Computed values

titanium carbide (#225), solute Ag atoms, rich limits set by the pure elements or spontaneous vacancies, ignoring other compounds
functional: RPBE on r²SCAN geometries
remark: the same calculation in r2SCAN missed its lab check
equilibrium activation energy for diffusion by the C vacancy mechanism, relative to its most stable site (Ti-rich limit): 2.69 eV
activation energy for C-vacancy-mediated diffusion at equilibrium under C-rich conditions, referenced to the most stable site: 3.19 eV